r2SCAN+U gives infinite-layer SrFeO2 a shear modulus G of 68 GPa and a modulus of elasticity of 170 GPa.
GGA-PBEsol gives Zr2Ru6B in Fm-3m, No. 225 an atomic volume of 14.1 Å³/atom.
r²SCAN predicts that NaGdTi2O6 in Cmcm, No. 63 has a lowest zone-center optical phonon frequency of -125 cm^-1.
r2SCAN+rVV10 predicts that Be2PH in Cmcm, No. 63 has a mass density of 1.75 g/cc and a cohesive energy of 3.62 eV per atom.
r2SCAN+rVV10 predicts that RbBeP in Pnma has a bulk elastic modulus of 31 GPa.
G0W0 with spin-orbit coupling gives Li5SbO5 in C2/m, No. 12 a computed electronic band gap of 5.72 eV.
r2SCAN+U, with HSE06's ε∞ predicts that Mn2TiO6 in C2/m, No. 12 has a highest phonon frequency at Γ with the non-analytical term correction of 817 cm^-1 and a static birefringence Δn(0) of 2.67.
r²SCAN predicts that Cu4Mo5O17 in P-1, No. 2 has a bulk elastic modulus of 86 GPa.
phonons at Γ and the response to a field (r2SCAN+rVV10) predicts that GaGeAsTe in R3m, No. 160 (temperature: 300, bands: hse06, carriers: electrons, doping: 19) has a static permittivity entered in the AMSET transport calculation of 12.0 and an effective phonon energy for polar optical scattering of 27 meV.
strained cells' stresses (r2SCAN) gives SrNiC2 in P41, No. 76 (temperature: 600, bands: hse06, carriers: electrons, doping: 19) a longitudinal elastic stiffness given to AMSET of 201 GPa.
r2SCAN+rVV10 predicts that the (001) surface of Ag3PS4 in Cm, No. 8 has a surface energy of 0.45 J/m^2.
HSE gives ZnMnSe2 in P-4m2, No. 115 a net spin moment of 0.00 μB/atom.